Computed values

Calculations on the reaction HCOOH* → COOH* + H* on Ir(211) precovered with 12.8 F per nm² (1.09 nm² cell) with RPBE//rev-vdW-DF2 (remark: not checked against measurements) yield a ΔE_rxn (species adsorbed separately) of 0.12 eV.
Calculations on the reaction CO* → C* + O* on Si-terminated ZrSi2(021) (axes c < a < b) with rev-vdW-DF2 (remark: not checked against measurements) yield a ΔE_rxn (species adsorbed separately) of -1.79 eV.
With rev-vdW-DF2, we obtain for bond scission in HCOOH* to give HCO* and OH* on Ru(0001) with a pre-existing CH₂CHCHCH₂ adlayer of density 2.0 nm⁻² (1.02 nm² surface supercell) (remark: not checked against measurements; an adsorbed state may be short-lived) a ΔE_rxn (species adsorbed separately) of -0.48 eV.
With RPBE//rev-vdW-DF2, we obtain for the reaction Si2H6* → 2 SiH3* on Ni/Si-terminated NiSi(111) precovered with 6.9 Cl per nm² (1.16 nm² cell) (remark: not checked against measurements) a ΔE_rxn (species adsorbed separately) of -0.13 eV.
Calculations on the elementary step HCOOH(ad) → CHOH(ad) + O(ad) on acac-modified Mo(321) (ligand density 1.8 nm⁻²) (1.67 nm² cell, acac: acetylacetonate) with optB88-vdW//rev-vdW-DF2 (remark: not checked against measurements; the layer has a lower arrangement that the search missed) yield a ΔE_rxn (species adsorbed separately) of -1.16 eV.
Calculations on the reaction Sc(cyclo[CCHCHCHCH])(Me-amd)(Cp)* → Sc(Me-amd)(Cp)* + cyclo[CCHCHCHCH]* on Sc/Si-terminated ScSi(010) (axes c < a < b) (Me-amd: N,N'-dimethylacetamidinate) with rev-vdW-DF2 (remark: this method puts whole depositions too far uphill; an adsorbate's ring lies on the surface, and has nearly left its metal) yield a ΔE_rxn (species adsorbed separately) of -0.04 eV.
Calculations on the reaction Al(N(CH3)2)(iPr-amd)* → Al(iPr-amd)* + N(CH3)2* on Al/Cu-terminated θ-CuAl2(101) (iPr-amd: N,N'-diisopropylacetamidinate) with rev-vdW-DF2 (remark: this method puts whole depositions too far uphill) yield a ΔE_rxn (species adsorbed separately) of 0.43 eV.
Calculations on the reaction cyclo[CH(SiI2)CHCHCHCH]* → cyclo[CH(SiI)CHCHCHCH]* + I* on Co/Si-terminated CoSi2(110) with optB88-vdW//rev-vdW-DF2 (remark: not checked against measurements) yield a ΔE_rxn (species adsorbed separately) of -0.02 eV.
With RPBE//r²SCAN+rVV10, we obtain for the reaction F* + H* → HF(g) (recombinative desorption) at two top atoms that face each other across a trough (Ge-F and Ge-H) on otherwise H-passivated Ge(110) surface (surface cell area 1.36 nm²) (remark: not checked against measurements) a reaction energy with products at infinite separation of 1.61 eV, an energy of reaction to the adsorbed products (desorption not included) of 1.57 eV and an E_des of the gaseous product of 0.04 eV.
Calculations on the reaction CH3CH2CH3* → CH3CH2CH2* + H* on Si-terminated Mo5Si3(110) with optB88-vdW//rev-vdW-DF2 (remark: not checked against measurements) yield a ΔE_rxn (species adsorbed separately) of -0.17 eV.
Calculations on the ligand transfer F* + Si(CH3)4 → CH3* + SiF(CH3)3, which hands CH3 to a top Ga atom (originally bonded to 5 F) on amorphous GaF3 (1.39 nm² cell) with HSE06-D3(BJ)//r²SCAN+rVV10 (remark: not checked against measurements; one site of one small amorphous model; the product has a lower form) yield a reaction energy at infinite separation of both reactants and products of 0.37 eV and a desorption energy (E_des) of the gas-phase product of 1.25 eV.
With RPBE//rev-vdW-DF2, we obtain for the reaction Co(tmeda)Cl2* + Zn* → Co(tmeda)Cl* + ZnCl* on Co(0001) (tmeda: tetramethylethylenediamine) (remark: this method puts whole depositions too far uphill; a bond is so stretched that an adsorbate may be little more than its pieces; a pose with a barely broken bond is lower) a ΔE_rxn (species adsorbed separately) of -0.19 eV.
With r²SCAN+rVV10, we obtain for the etch step *AsH2 + *AsH → *As + AsH3(g) (AsH3 forming from AsH2 and a neighbouring AsH; once the site has reacted with 3 HBr) on clean InAs(110) surface (surface unit cell of 1.57 nm²) (remark: not checked against measurements; the initial surface may have a lower form) a ΔE_rxn (to separated products) of 0.71 eV and a ΔE_rxn before desorption of the products of 0.82 eV.
With r²SCAN+rVV10, we obtain for the etch step *W + *OH + HCl(g) → *W-Cl + H2O(g) (HCl turning OH into H2O; once the site has reacted with 1 HCl) on clean monoclinic WO₃(001) surface (surface unit cell of 1.08 nm²) (remark: not checked against measurements; other bonds change too) a ΔE_rxn (separated reactants → separated products, most favourable site found) of 0.28 eV.
Calculations on the reaction HCHO* → CH2* + O* on Rh(111) precovered with 3.0 PF3 per nm² (1.01 nm² cell) with r²SCAN+rVV10//rev-vdW-DF2 (remark: not checked against measurements; the slab's lower magnetic state isn't used) yield a ΔE_rxn (species adsorbed separately) of -0.33 eV.
Calculations on the reaction CH3O* → HCHO* + H* on Al/Cu-terminated η2-CuAl(001) (axes b < c < a) with optB88-vdW//rev-vdW-DF2 (remark: not checked against measurements) yield a ΔE_rxn (species adsorbed separately) of 0.26 eV.